Simulation summary

Ru at an Al site of the [1-10] Σ3 (112) symmetric tilt grain boundary in ordered L1_2 Al3Sc, solute concentration at the boundary of 1 atom/1.64 nm² / DFT-PBEsol (remark: not checked against measurements) / segregation energy from a substitutional site in bulk Al3Sc (negative if bound) (most stable site): -0.21 eV